crystal & symmetry & case & theory & remark & result \\
\hline
aqueous equilibrium [Ag(C2H4NO2)(H2O)3] + C2H4NO2⁻ ⇌ [Ag(C2H4NO2)2]⁻ + 3 H2O & - & ligand, in any protonation state: glycinate & PBE0-D3(BJ)/SMD//B3LYP-D4 with no outer waters & the same calculation in ωB97M-V/SMD missed its lab check; the method's mean absolute error on like measurements is 10.0 log units & log10 of the binding constant at 25 °C 9.6 \\
B atom replacing Si at the coincident-lattice interface between orthorhombic Pnma NiSi(010) and TaN(0001) of WC structure type with Ta termination & - & 1 solute per 1.42 nm², 5:19 surface unit cell match, twist angle 7.4°, TaN strain 3.5% and -3% & PBEsol & the same calculation in r2SCAN missed its lab check; an idealized interface, with no sites tried inside the TaN; the conductor would break within itself first & Rice-Wang change in the work of separation per solute atom (negative if embrittling) (solute on the TaN fracture surface) 0.25 eV \\
clean Al(111) single-crystal surface & - & ordered monolayer of the phosphonic acid C12H11O3P (R-PO(OH)2 → RPO3H* + ½ H2, R = biphenyl-4-yl) & rev-vdW-DF2 & this kind of calculation missed its lab check; at one density or more, a proton has passed between the heads, so the equation gives their average form & packing density with the lowest energy per molecule (out of 3.63, 4.15 and 4.84) 3.63 molecules/nm² \\
non-crystalline Al2SiO5 & - & reaction Al-O + HCl → Al-Cl + H-O of one molecule with one Al-O bond, one typical site: 1.75 Å bond, attacked Al with 4 O neighbors, leaving O with 1 Si and 2 Al neighbors, angles to the bond 116° and 150° & r²SCAN+rVV10 & a learned potential made the glass; the attacked bond doesn't fully break; a higher saddle may lie on the way & zero-point correction to the transition-state energy (relative to the free gas and the empty glass) 0.05 eV \\
amorphous indium-zinc oxide (2:1 In:Zn) & - & O atom (bonded to 2 In and 2 Zn; 3.11 Å from the defect) at an O vacancy holding two H (charge +2; as one H on metal and a hydroxyl; the missing O was bonded to 1 In and 2 Zn; nearest metals Zn at 1.7 Å, In at 2.1 Å, Zn at 2.5 Å, In at 3.4 Å and In at 3.5 Å) & r2SCAN & not checked against measurements; a learned potential made the glass; without the cell's charged background, about 0.2 eV higher per unit of positive charge; with the core hole its sign may differ & initial-state O 1s binding-energy shift (relative to its element's mean in the defect-free film) 0.09 eV; initial-state O 1s binding-energy shift (relative to the same atom without the defect) 0.07 eV \\
bixbyite In2O3 & - & complex of N on the O site and Mo on the In site, charge +1, spin 1/2, on the In site with 6 O at a mean 2.19 Å, about C1 symmetry, nucleus: In with 6 O at 2.12 to 2.27 Å, 3.4 Å from the atom with the most spin & PBEsol on HSE06 geometries & not a gapped ground state in this method & quadrupole coupling eQVzz/h of ¹¹⁵In 105 MHz; net spin on the atom (in its Voronoi cell) 0.012 electrons \\
reaction Rh(C2H4)2(acac)* → Rh(C2H4)(acac)* + C2H4* on Rh(111) precovered with 11.4 Al per nm² & - & 1.57 nm² cell, acac: acetylacetonate & rev-vdW-DF2 & this method missed its lab check on clean surfaces' barriers; the surface itself rearranges; it may split as it lands; the layer has a lower arrangement that the search missed; the barrier may be far too high, as the path may not begin at the reactant's lowest pose; the search may have missed a lower arrangement of the layer & activation barrier from the adsorbed reactant 1.23 eV \\
hexagonal La2O3 & - & complex of N on the O site and N on the O site, charge +3, spin 1/2, on the O site with 4 La at a mean 2.39 Å and the O site with 4 La at a mean 2.39 Å, about Ci symmetry, nucleus: La with 6 O at 2.34 to 2.71 Å and 1 N at 2.98 Å, 2.98 Å from the atom with the most spin, mean of 2 alike & PBEsol on HSE06 geometries & the isotropic part lacks core polarization & isotropic ¹³⁹La hyperfine coupling a -1.87 MHz; axial ¹³⁹La hyperfine coupling b (A∥ = a + 2b) 0.20 MHz \\
subsurface interstitial O under the Si-terminated IrSi(011) surface & - & axes b < a < c, the most weakly bound atom of an adsorbed layer of 10.2 O atoms/nm² (8 per cell), with the others left on the surface, most stable site up to 2.15 Å deep & rev-vdW-DF2 & the layer reconstructs the surface, and other reconstructions may be lower; a whole plane shifted sideways, so it may depend on the slab's size & largest displacement of a host atom (in the cell, from all its O atoms together) 3.47 Å; strain energy of the host lattice (in the cell, from all its O atoms together) 11.06 eV \\
rearranged form of bare monoclinic HfO2(001), then modified (O replaced by 2 Br: 2.8 per nm²) & - & recoil ejection of HfBr from the surface, kick along the outward normal to the group HfBr as a whole, which has 3 Hf-O and 1 Hf-Br bonds to the surface and whose Hf lies 2.47 Å below the highest atom, 1.06 nm² cell at 0 K & HSE06 on r²SCAN geometries & not checked against measurements & frozen-atom removal energy (to take neutral HfBr far away with every atom frozen) 17.74 eV \\
zinc-blende InP & F-43m & N on P's site next to S on P's site, charge +1, Cs symmetry, local vibrational mode: the highest of 3, mainly a stretch of In-N & RPBE at r²SCAN's lattice & - & harmonic wavenumber (64-site cell, one k-point) 454 cm-1 \\
wurtzite-structure GaN containing 8.33 at.% lithium and 16.7 at.% zirconium relative to total cations & - & no applied stress, one quasirandom Ga36Zr8Li4N48 supercell, lowest-energy route found for polarity inversion of 48 f.u., path unconstrained & HSE06 on r²SCAN+rVV10 geometries & not checked against measurements & switching barrier 73.3 meV per formula unit \\
amorphous In-Ga oxide (In:Ga = 1:2) & - & O atom (bonded to 1 In and 2 Ga; 3.91 Å from the defect) at an O vacancy (charge +2; the missing O was bonded to 3 Ga; nearest metals Ga at 2.0 Å, Ga at 2.1 Å, Ga at 2.2 Å, In at 3.2 Å and Ga at 3.7 Å) & r2SCAN & not checked against measurements; a learned potential made the glass; includes a lasting rearrangement of the glass; without the cell's charged background, about 0.2 eV higher per unit of positive charge; with the core hole its sign may differ & initial-state O 1s binding-energy shift (relative to its element's mean in the defect-free film) -0.12 eV; initial-state O 1s binding-energy shift (relative to the same atom without the defect) -0.07 eV \\
Ru & P63/mmc, hexagonal & randomly distributed As_Ru substitutional defects, mean over directions with stationary atoms, 12.0 defects for every 100 sites of the host lattice & PBEsol + Kubo-Greenwood & - & residual resistivity 81.2 μΩ cm; residual resistivity per defect concentration 6.8 μΩ cm per % of sites \\
fragmentation of an isolated Cr(CO)4(N2) molecule into Cr(CO)4⁻ and N2 upon electron attachment & - & - & r²SCAN-D4//ωB97X-D3(BJ) & not checked against measurements & thermochemical threshold energy at 0 K -0.96 eV \\
restructured form of amorphous Al2O3 with F & - & recoil ejection of F from the surface, single recoil event of 9.44 eV, F knocked outward at 0° to the surface normal, starting 1.58 Å below the highest atom, 2 F-Al bonds to the substrate, 1.11 nm² supercell at 0 K & r²SCAN molecular dynamics & a learned potential made the glass & gain in potential energy (at 5.63 fs) 1.27 eV; gain in potential energy (at 11.9 fs) 3.22 eV; gain in potential energy (at 17.93 fs) 4.58 eV; gain in potential energy (at 26.36 fs) 5.83 eV; gain in potential energy (at 36.29 fs) 6.66 eV; gain in potential energy (at 47.66 fs) 7.15 eV \\